Calculated properties

the aqueous cleavage of the Si-O bond of Si(NHSiH3)(OSiH3)(OH)-OSiH3 (a cluster model of silicon oxynitride) by water (helped by H3PO4), 3 further explicit waters, etchant at 1 mol/L, associative path by r2SCAN-D4/SMD//B3LYP-D4 (remark: this method missed its lab check) => effective activation Gibbs energy at 25 °C (maximum rise above the lowest preceding minimum, reactants included) 77.1 kJ mol⁻¹, log10(k_Eyring/s⁻¹) per bond at 25 °C with 1 mol/L etchant -0.7
Si–O bond cleavage in Si(OSiH3)F2-OSiH3 (SiO2 cluster model) by HF2⁻ and NH4⁺ in aqueous solution, with 3 extra waters treated explicitly, 1 mol L⁻¹ preassembled etchant, via an associative path other than the lowest path identified by LC-ωPBE-D3(BJ)/SMD//B3LYP-D4 (remark: this method missed its lab check) => effective activation Gibbs energy at 25 °C (maximum rise above the lowest preceding minimum, reactants included) 38.4 kJ mol⁻¹
aqueous Si–O bond cleavage by H2O, assisted by H3PO4, in the low-k organosilicate model cluster Si(OSiH3)2(CH3)-OSiH3, 3 additional explicit water molecules, 1 M etchant, associative mechanism by r2SCAN-D4/SMD//B3LYP-D4 (remark: this method missed its lab check) => effective activation Gibbs energy at 25 °C (maximum rise above the lowest preceding minimum, reactants included) 104.0 kJ mol⁻¹, log10(k_Eyring/s⁻¹) per bond at 25 °C with 1 mol/L etchant -5.4
the aqueous cleavage of the In-O bond of In(OH)2(H2O)-OGa(OH)2(H2O) (a cluster model of an oxide of In, Ga, Zn or Sn, such as IGZO or ITO) by oxalic acid, 3 further explicit waters, etchant at 1 mol/L, a path on which the metal first binds the new group by ωB97M-V/C-PCM//B3LYP-D4 (remark: this method missed its lab check; the metal has fewer neighbors than in many solids, so may react far more easily than its film; the metal may hold too few waters; ωB97M-V's barriers on metals are below measured ones; forms with a further bridge, which can be much lower, were left out) => effective activation Gibbs energy at 25 °C (maximum rise above the lowest preceding minimum, reactants included) 80.0 kJ mol⁻¹, log10(k_Eyring/s⁻¹) per bond at 25 °C with 1 mol/L etchant -1.2
Si-F hydrolysis of Si(OSiH3)(OH)2-F (fluorinated SiO2 cluster model, aqueous, HF-assisted), 3 extra explicit H2O, [etchant] = 1 M, associative alternative to the lowest pathway found by ωB97M-V/C-PCM//B3LYP-D4 (remark: this method missed its lab check) => effective activation Gibbs energy at 25 °C (maximum rise above the lowest preceding minimum, reactants included) 92.0 kJ mol⁻¹
wet chemical oxidation of the Si-Si bond of Si(OH)3-SiH3 (Si cluster model) with aqueous H2O2, no further explicit waters, etchant at 1 mol/L, an alternative to the lowest path found, one-step oxidation by ωB97M-V/C-PCM//B3LYP-D4 (remark: this method missed its lab check; a closed shell was kept, though an open one is lower; probably too high, as this functional overestimates saddles with a long O-O bond) => effective activation Gibbs energy at 25 °C (maximum rise above the lowest preceding minimum, reactants included) 158.4 kJ mol⁻¹
aqueous-phase oxidation of Ge(SiH3)(OH)2-SiH3 (a cluster representing SiGe) at the Ge-Si bond by the HO2⁻ ion, 3 more waters included explicitly, 1 mol dm⁻³ etchant, oxidation proceeds stepwise by PBE0-D3(BJ)/SMD//B3LYP-D4 (remark: this method missed its lab check; another path, with a much lower barrier, may be taken instead; ωB97M-V's barriers for Ge and SiGe are far above those from measured etch rates) => effective activation Gibbs energy at 25 °C (maximum rise above the lowest preceding minimum, reactants included) 29.4 kJ mol⁻¹, log10(k_Eyring/s⁻¹) per bond at 25 °C with 1 mol/L etchant 7.6
NH3-mediated hydrolysis of the Si–Br bond on halogen-etched silicon in aqueous media (cluster model: Si(SiH3)3–Br), 3 extra explicit H2O, [etchant] = 1 M, associative alternative to the lowest pathway found by r2SCAN-D4/SMD//B3LYP-D4 (remark: this method missed its lab check; rough, as a constrained structure stands in for a saddle) => effective activation Gibbs energy at 25 °C (maximum rise above the lowest preceding minimum, reactants included) 31.8 kJ mol⁻¹
the aqueous cleavage of the Si-Si bond of Si(SiH3)F2-SiH3 (a cluster model of silicon) by HF, 6 further explicit waters, etchant at 1 mol/L, an alternative to the lowest path found, associative path by LC-ωPBE-D3(BJ)/SMD//B3LYP-D4 (remark: this method missed its lab check) => effective activation Gibbs energy at 25 °C (maximum rise above the lowest preceding minimum, reactants included) 96.2 kJ mol⁻¹
the aqueous cleavage of the Si-O bond of Si(CH=CH2)(OH)2-OSiH3 (a cluster model of a low-k film or a silane's monolayer) by acid hydrolysis with H3O⁺, 3 further explicit waters, etchant at 1 mol/L, an alternative to the lowest path found, direct path with no adduct by ωB97M-V/SMD//B3LYP-D4 (remark: this method missed its lab check; probably too high, as the hydronium must stay beside the bond) => effective activation Gibbs energy at 25 °C (maximum rise above the lowest preceding minimum, reactants included) 100.3 kJ mol⁻¹
SiH2(OH)-SiH2OH + HO2⁻ reaction in water (Si–Si bond oxidation, silicon cluster model), 3 more waters included explicitly, 1 mol dm⁻³ etchant, oxidation proceeds stepwise by ωB97M-V/SMD//B3LYP-D4 (remark: this method missed its lab check) => effective activation Gibbs energy at 25 °C (maximum rise above the lowest preceding minimum, reactants included) 32.3 kJ mol⁻¹, log10(k_Eyring/s⁻¹) per bond at 25 °C with 1 mol/L etchant 7.1, dilute-limit log k at 25 °C (k = second-order Eyring rate constant per bond in M⁻¹ s⁻¹) 9.9
breaking of the Si-O bond in a cluster model of SiO2, Si(OSiH3)2F-OSiH3, on reaction with HF2⁻ in the aqueous phase, 3 extra explicit H2O, [etchant] = 1 M, associative alternative to the lowest pathway found by DLPNO-CCSD(T)/CBS//B3LYP-D4 plus ωB97M-V/SMD solvation (remark: this method missed its lab check) => effective activation Gibbs energy at 25 °C (maximum rise above the lowest preceding minimum, reactants included) 56.8 kJ mol⁻¹